We ran r2SCAN on La<sub>5</sub>In<sub>4</sub>Al (P4/mmm) and found that its V<sub>zz</sub>(Al) is -0.01 ×10²¹ V/m².

When Ag<sub>4</sub>SnP<sub>10</sub> (R3m) is calculated with r2SCAN, the V<sub>zz</sub>(Sn) is -11.8 ×10²¹ V/m² and the Sn-site field-gradient asymmetry parameter is 0.00.

When Sr<sub>6</sub>Ca<sub>2</sub>CoFe<sub>7</sub>O<sub>24</sub> (Cmm2) is calculated with r2SCAN+U, the V<sub>zz</sub>(Ca) is -0.37 ×10²¹ V/m², the Ca-site field-gradient asymmetry parameter is 0.49, the magnitude of e²qQ/h at the Ca site is 0.365 MHz, the highest Ca NQR frequency is 0.076 MHz, the V<sub>zz</sub>(Co) is 11.9 ×10²¹ V/m² and the Co-site field-gradient asymmetry parameter is 0.03.

We ran r2SCAN on Sc<sub>6</sub>NiGa<sub>3</sub> (P2<sub>1</sub>/m) and found that its V<sub>zz</sub>(Ni) is -3.51 ×10²¹ V/m², its Ni-site field-gradient asymmetry parameter is 0.93, its magnitude of e²qQ/h at the Ni site is 13.7 MHz and its highest Ni NQR frequency is 7.79 MHz.